[r²SCAN] CHf2In [R-3m, rhombohedral]: elastic constant (C11) = 292 GPa, elastic constant (C12) = 64.3 GPa, elastic constant (C13) = 64.1 GPa, elastic constant (C33) = 261 GPa, elastic constant (C44) = 79.0 GPa, elastic constant (C14) = 24.9 GPa
[r²SCAN] Au3La2Pd2 [C2/m, monoclinic]: elastic constant (C46) = -3.9 GPa
[r²SCAN] AuBa8Pt2Rh [P2/m, monoclinic]: elastic constant (C46) = 0.5 GPa
[r²SCAN] Ni3Sb [Pmmn]: elastic constant (C44) = 70.4 GPa, elastic constant (C55) = 37.5 GPa, elastic constant (C66) = 67.1 GPa
[r²SCAN] O4Sn3 [Pbam, orthorhombic]: elastic constant (C44) = 8.2 GPa, elastic constant (C55) = 23.0 GPa, elastic constant (C66) = 34.0 GPa
[r²SCAN] CuInSe3Zr [P21/m, monoclinic]: elastic constant (C11) = 45.7 GPa, elastic constant (C12) = 21.4 GPa, elastic constant (C13) = 28.0 GPa, elastic constant (C22) = 92.5 GPa, elastic constant (C23) = 19.9 GPa, elastic constant (C33) = 64.8 GPa
[r2SCAN+rVV10] Sb4ScY2Zr [P2/m, monoclinic]: elastic constant (C11) = 132 GPa, elastic constant (C12) = 38.9 GPa, elastic constant (C13) = 56.0 GPa, elastic constant (C22) = 132 GPa, elastic constant (C23) = 55.6 GPa, elastic constant (C33) = 116 GPa
[r2SCAN+U] CaF5W [C2/c, monoclinic]: elastic constant (C44) = 27.8 GPa, elastic constant (C55) = 53.3 GPa, elastic constant (C66) = 9.2 GPa, elastic constant (C15) = 63.4 GPa, elastic constant (C25) = -20.6 GPa, elastic constant (C35) = -19.9 GPa